Calculated properties

## Sn3Ge2 (#147)
r2SCAN results
ρ_calc: 5.51 g/cm³
energy relative to competing phases: 38 meV atom⁻¹
cohesive energy per atom: 3.47 eV atom⁻¹
density of states at the Fermi level: 0.14 per eV per atom